First-principles data

An O atom (bonded to 3 In and 1 Zn; 2.63 Å from the defect) at an O vacancy holding two H (charge +2; as one H on metal and a hydroxyl; the missing O was bonded to 2 In and 1 Zn; nearest metals Zn at 1.9 Å, In at 2.3 Å, In at 2.5 Å, Zn at 2.7 Å and In at 3.4 Å) in amorphous In-Zn oxide (In:Zn = 5:1) was studied in LAK on r²SCAN geometries (remark: such values missed their lab check; a learned potential made the glass), where its ¹⁷O NMR quadrupolar coupling parameter C_Q equals 0.88 MHz.
Within LAK on r²SCAN geometries, an O atom (bonded to 1 In, 1 Ga and 1 Zn; 3.68 Å from the defect) at an O vacancy holding two H (charge 0; as two H on metals; the missing O was bonded to 2 Ga and 1 Zn; nearest metals Ga at 1.7 Å, Zn at 2.6 Å, Ga at 2.6 Å, Ga at 3.1 Å and Ga at 3.1 Å) in amorphous oxide with a metal composition of In:Ga:Zn = 1:2:1 (remark: such values missed their lab check; a learned potential made the glass; includes a lasting rearrangement of the glass) is found to have a ¹⁷O NMR quadrupolar coupling parameter C_Q of 6.00 MHz.
An O atom (bonded to 1 In, 2 Ga and 1 Zn; 3.05 Å from the defect) at an O vacancy (charge 0; the missing O was bonded to 3 In; nearest metals In at 1.9 Å, In at 2.0 Å, In at 2.6 Å, Ga at 2.7 Å and Ga at 3.2 Å) in amorphous oxide with a metal composition of In:Ga:Zn = 2:1:3 was studied in DFT-r2SCAN (remark: such values missed their lab check; a learned potential made the glass), where its ¹⁷O NMR quadrupolar coupling parameter C_Q equals -2.09 MHz and its EFG asymmetry parameter η equals 0.49.
An O atom (bonded to 1 In and 2 Ga; 2.63 Å from the defect) (the lower in coupling of 2 such) at an O vacancy holding two H (charge 0; as two H on metals; the missing O was bonded to 3 Ga; nearest metals Ga at 1.9 Å, Ga at 2.3 Å, Ga at 2.4 Å, Ga at 2.9 Å and Ga at 3.0 Å) in amorphous In-Ga mixed oxide with a molar In-to-Ga ratio of 1:2 was studied in LAK on r²SCAN geometries (remark: such values missed their lab check; a learned potential made the glass), where its ¹⁷O NMR quadrupolar coupling parameter C_Q equals 3.69 MHz.
An O atom (bonded to 2 Ga and 2 Zn; 2.60 Å from the defect) at an O vacancy (charge +2; the missing O was bonded to 2 Ga and 2 Zn; nearest metals Ga at 2.2 Å, Zn at 2.4 Å, Zn at 2.5 Å, Ga at 2.6 Å and Ga at 3.2 Å) in amorphous Ga-Zn mixed oxide with a molar Ga-to-Zn ratio of 1:1 was studied in HSE06 on r²SCAN geometries (remark: such values missed their lab check; a learned potential made the glass), where its ¹⁷O NMR quadrupolar coupling parameter C_Q equals 2.87 MHz.
Within r²SCAN with semicore states, an O atom (bonded to 4 In at 2.10 to 2.48 Å) in amorphous In2O3 (melt-quench model no. 5, without defects) (remark: such values missed their lab check; a learned potential made the glass) is found to have a ¹⁷O NMR quadrupolar coupling parameter C_Q of -2.96 MHz.
Within HSE06 on r²SCAN geometries, an O atom (bonded to 1 In and 2 Ga; 3.89 Å from the defect) at an O vacancy holding one H (charge -1; as H on metal; the missing O was bonded to 1 In and 2 Ga; nearest metals In at 1.8 Å, Ga at 2.0 Å, Ga at 2.2 Å, Ga at 3.3 Å and Ga at 3.5 Å) in amorphous In-Ga mixed oxide with a molar In-to-Ga ratio of 1:5 (remark: such values missed their lab check; a learned potential made the glass; metals trap two of the electrons, and in HSE06 such forms are almost never as stable as charge +1) is found to have a ¹⁷O NMR quadrupolar coupling parameter C_Q of 6.15 MHz.
Within LAK on r²SCAN geometries, an O atom (bonded to 3 In and 1 Zn; 3.07 Å from the defect) at an O vacancy holding one H (charge +1; as H on metal; the missing O was bonded to 3 In and 1 Zn; nearest metals In at 2.1 Å, In at 2.2 Å, Zn at 2.2 Å, In at 2.4 Å and Ga at 2.9 Å) in amorphous oxide with a metal composition of In:Ga:Zn = 3:1:1 (remark: such values missed their lab check; a learned potential made the glass; the sign means little, as η is near 1) is found to have a ¹⁷O NMR quadrupolar coupling parameter C_Q of 2.15 MHz.
Within HSE06 on r²SCAN geometries, an O atom (bonded to 1 Ga and 2 Zn; 3.22 Å from the defect) at an O vacancy holding one H (charge +1; as H on metal; the missing O was bonded to 1 Ga and 3 Zn; nearest metals Zn at 1.8 Å, Zn at 1.9 Å, Zn at 2.8 Å, Ga at 3.0 Å and Zn at 3.2 Å) in amorphous Ga-Zn mixed oxide with a molar Ga-to-Zn ratio of 1:2 (remark: such values missed their lab check; a learned potential made the glass; includes a lasting rearrangement of the glass) is found to have a ¹⁷O NMR quadrupolar coupling parameter C_Q of -3.49 MHz.
An O atom (bonded to 2 In and 2 Ga; 2.82 Å from the defect) at an O vacancy with one H 3.5 Å away (charge -1; as H on metal; the missing O was bonded to 1 Ga and 3 Zn; the metals nearest to the vacant site are Zn at 1.5 Å, Ga at 1.7 Å, Zn at 2.0 Å, In at 3.3 Å and Ga at 3.5 Å) in amorphous oxide with a metal composition of In:Ga:Zn = 3:2:1 was studied in LAK on r²SCAN geometries (remark: such values missed their lab check; a learned potential made the glass; metals trap two of the electrons, and in HSE06 such forms are almost never as stable as charge +1), where its ¹⁷O NMR quadrupolar coupling parameter C_Q equals 2.45 MHz.
An O atom (bonded to 3 Ga at 1.92 to 1.95 Å) in amorphous oxide with a metal composition of In:Ga:Zn = 2:3:1 (melt-quench model no. 6, without defects) was studied in LAK on r²SCAN geometries (remark: such values missed their lab check; a learned potential made the glass), where its ¹⁷O NMR quadrupolar coupling parameter C_Q equals 4.93 MHz.
Within r²SCAN with semicore states, an O atom (bonded to 4 Zn at 1.91 to 2.08 Å) in amorphous Ga-Zn mixed oxide with a molar Ga-to-Zn ratio of 1:5 (melt-quench model no. 3, without defects) (remark: such values missed their lab check; a learned potential made the glass) is found to have a ¹⁷O NMR quadrupolar coupling parameter C_Q of -2.66 MHz.
An O atom (bonded to 4 In at 2.09 to 2.53 Å) in amorphous oxide with a metal composition of In:Ga:Zn = 2:1:1 (melt-quench model no. 8, without defects) was studied in LAK on r²SCAN geometries (remark: such values missed their lab check; a learned potential made the glass), where its ¹⁷O NMR quadrupolar coupling parameter C_Q equals -3.05 MHz.
Within HSE06 on r²SCAN geometries, an O atom (bonded to 3 In and 1 Zn; 3.23 Å from the defect) at an O vacancy holding two H (charge +2; as one H on metal and a hydroxyl; the missing O was bonded to 2 In and 2 Zn; nearest metals Zn at 1.9 Å, In at 2.4 Å, Zn at 2.7 Å, In at 2.7 Å and Zn at 3.1 Å) in amorphous In-Zn mixed oxide with a molar In-to-Zn ratio of 1:2 (remark: such values missed their lab check; a learned potential made the glass) is found to have a ¹⁷O NMR quadrupolar coupling parameter C_Q of -2.22 MHz.
An O atom (bonded to 3 In and 1 Zn at 1.94 to 2.29 Å) in amorphous oxide with a metal composition of In:Ga:Zn = 5:1:3 (melt-quench model no. 6, without defects) was studied in r²SCAN with semicore states (remark: such values missed their lab check; a learned potential made the glass), where its ¹⁷O NMR quadrupolar coupling parameter C_Q equals 2.52 MHz.
An O atom (bonded to 2 Ga and 1 Zn; 3.37 Å from the defect) at interstitial H (charge +1; as a hydroxyl; nearest metals Ga at 2.4 Å, Zn at 2.5 Å, In at 2.6 Å, In at 2.8 Å and Zn at 3.4 Å) in amorphous oxide with a metal composition of In:Ga:Zn = 1:4:1 was studied in LAK on r²SCAN geometries (remark: such values missed their lab check; a learned potential made the glass), where its ¹⁷O NMR quadrupolar coupling parameter C_Q equals 5.44 MHz.